First-principles data

| Compound | Case | Theory | Remark | Quadrupole coupling C_Q of ¹¹⁵In [MHz] | Field-gradient asymmetry η |
|---|---|---|---|---|---|
| amorphous InGaZnO4 | In atom (bonded to 5 O; 3.72 Å from the defect) at an O vacancy holding one H (charge -1; as H on metal; the missing O was bonded to 1 Ga and 3 Zn; nearest metals Zn at 1.8 Å, Zn at 1.9 Å, Zn at 2.0 Å, Ga at 3.0 Å and In at 3.3 Å) | r²SCAN | such values missed their lab check, which had only other elements; a learned potential made the glass; it may ionize in a larger cell; metals trap two of the electrons, and in HSE06 such forms are almost never as stable as charge +1; the sign means little, as η is near 1 | 314 | 0.90 |